First-principles data

According to DFT (r2SCAN), an H atom (of a hydroxyl; nearest O at 1.001 and 1.71 Å; its O has Ga at 1.88 Å (which has 4 O), Zn at 2.07 Å (5 O), Zn at 2.27 Å (5 O)) at interstitial H (charge +1; as a hydroxyl; nearest metals Ga at 2.2 Å, Zn at 2.4 Å, Zn at 2.5 Å, Zn at 2.6 Å and Ga at 2.7 Å) in amorphous Ga-Zn-O with Ga:Zn = 1:1 (remark: such values missed their lab check, which had only other elements; a learned potential made the glass) has a quadrupolar coupling C_Q(²H) of 0.191 MHz and an electric field gradient asymmetry parameter of 0.10.
According to detailed balance with unit sticking on rev-vdW-DF2, cyclo[CH₂CH₂CH₂CH₂CHCH]* on Si-terminated tetragonal MoSi₂(112) (remark: this method missed its lab check on binding energies) has a desorption rate constant at 200 °C, log10(k/s⁻¹) of 5.1, a desorption rate constant at 300 °C, log10(k/s⁻¹) of 7.3 and a desorption rate constant at 400 °C, log10(k/s⁻¹) of 8.8.
According to hybrid DFT (HSE06), the Siᵢ defect in zinc-blende Si₀.₅Ge₀.₅ (ordered compound, not a random alloy, M_tot(q = +1) = 1 μB, M_tot(q = 0) = 0 μB) (remark: one charge is never the lowest (negative U); such values missed their lab check) has a structural relaxation energy of the q = +1 state from the atomic positions of the q = 0 state of 0.27 eV and a structural relaxation energy of the q = 0 state from the atomic positions of the q = +1 state of 0.43 eV.
According to optB88-vdW//r2SCAN+rVV10, the reaction MoOF4 → MoOF3* + F* at a full inhibitor layer of aniline (bound by aniline → C6H6N* + ½ H2; 2.6 per nm²) on bare Mo(110) slab (A = 1.54 nm² per cell) (remark: not checked against measurements; the inhibitors move aside, over an unknown barrier) has a reaction energy from the separated reactants to the adsorbed products of -1.51 eV.
According to r2SCAN+rVV10, Si-doped polar orthorhombic HfO₂ (Pca2₁) with Si on 6.25% of cation sites ((111) film, εxx = εyy = +2%, single SQS cell (Hf₃₀Si₂O₆₄)) (remark: not checked against measurements; the polar phase is strongly distorted) has a lattice parameter a of 5.316 Å, a lattice constant b of 5.035 Å and a c-axis lattice constant of 5.029 Å.
According to RPBE//rev-vdW-DF2, the dissociation step Al(N(CH₃)₂)3Cl(ad) → Al(N(CH₃)₂)3(ad) + Cl(ad) on the Al/Ni-terminated NiAl(110) slab (remark: this method puts whole depositions too far uphill) has an energy change of the surface reaction, each species adsorbed on its own of -0.32 eV.
According to ωB97M-V//ωB97X-D3(BJ), the gas-phase dissociative ionization e⁻ + SiMe2I2 → SiMe2I + I⁺ + 2 e⁻ (remark: not checked against measurements) has a thermodynamic threshold (T = 0 K) of 13.62 eV.
According to hybrid DFT (HSE06), the V(O)-Si(Hf) complex in monoclinic HfO₂ in P2₁/c (charge -1, spin 1/2, on the O site with 3 Hf at a mean 2.08 Å, about C1 symmetry, nucleus: Hf with 7 O at 2.03 to 2.25 Å, 3.41 Å from the atom with the most spin) has a Voronoi spin population of the atom of 0.009 electrons, an integrated s spin density inside the atomic PAW sphere of 0.001 electrons and an atomic d spin population ρd (PAW sphere) of 0.009 electrons.
At the HSE06-D3(BJ)//r2SCAN+rVV10 level, the reaction Hf* + F* + H2(g) → HfH* + HF(g) at a top Hf atom (originally bonded to 6 F) on amorphous HfF4 (1.39 nm² cell) (remark: not checked against measurements; one site of one small amorphous model) shows a reaction energy ΔE for taking up the ligand of 2.14 eV.
According to TASK on r2SCAN+rVV10 geometries, 2H-phase WS₂ (P63/mmc) with 4.17% Nb-for-W substitution (dopant concentration 7.7×10²⁰ cm⁻³) (bulk layered compound, periodic impurities in the neutral charge state, lattice vectors from r2SCAN+rVV10 before doping, SOC off) (remark: not checked against measurements) has a band velocity at EF normalised to the undoped value after correction for band folding by the dopant array of 0.98, a band-unfolding weight on the Fermi surface of 89 %, a contribution of niobium orbitals to the band on the Fermi surface (FS) of 6.6 % and a pre-doping band weight on the replaced atom at EF of 2.8 %.
At the r2SCAN+rVV10 level, wz-AlN:Ca,Ti with 8.33% Ca and 8.33% Ti as percentages of all cation sites ((0001) layer biaxially strained by +1%, one quasi-random Al₄₀Ca₄Ti₄N₄₈ structure, one polar domain) (remark: not checked against measurements) shows an elastic constant C11 of 325 GPa, an elastic constant C12 of 130 GPa, an elastic constant C13 of 115 GPa, an elastic constant C33 of 273 GPa and an elastic constant C44 of 107 GPa.
According to r2SCAN+rVV10, AlMe2Cl adsorbed on GaN(0001), with NH2 on three in four of the top Ga atoms and NH3 on the rest (coverage 0.95 per nm², intact) (remark: not checked against measurements; the slab has an unscreened polarization field) has an Ead with ½ E([AlMe2Cl]2) as the gas-phase reference of -0.68 eV.
According to HSE06-D3(BJ)//r2SCAN+rVV10, the reaction O-H* + MoO2Cl2 → O-MoO2Cl* + HCl at a full inhibitor layer of trimethoxy(propyl)silane (bound by Si(nPr)(OMe)3 + H* → SiC5H13O2* + CH4O; 2.0 per nm²) on a-TiO₂ slab with 4.1 surface OH per nm² (A = 1.46 nm² per cell) (remark: not checked against measurements; one patch of a glass that a learned potential made) has a reaction energy including product desorption, relative to the separated reactants of -0.56 eV.
According to ωB97M-V//ωB97X-D3(BJ), the gas-phase dissociation HfMeCl2⁻ → HfCl2⁻ + CH3 (remark: not checked against measurements) has a D(0 K) of 2.81 eV.
According to ωB97M-V/SMD//B3LYP-D4, the aqueous cleavage of the B-N bond of B(OH)2-NHBH2 (a cluster model of boron nitride) by HF2⁻ (3 extra explicit H2O, [etchant] = 1 M, associative pathway) (remark: this method missed its lab check) has an activation free energy at 25 °C (largest rise from the reactants or any earlier minimum) of 64.5 kJ mol⁻¹, a log10 k (Eyring, per bond, k in s⁻¹, 25 °C, 1 M etchant) of 1.5 and a common logarithm of the per-bond second-order rate constant k2 in L mol⁻¹ s⁻¹ (Eyring theory, 25 °C, infinite dilution) of 1.5.
According to r2SCAN+rVV10, the initially bare monoclinic ZrO₂ (1̄11) surface at a HCl coverage of 5.3 nm⁻² (surface area of 1.33 nm² per cell) (remark: a rebuilt layer, which a real surface needn't reach) has a mean Bader charge of added H bonded to 1 O of 0.63 e and an average H-O distance for added H with 1 bonded O neighbors of 0.980 Å.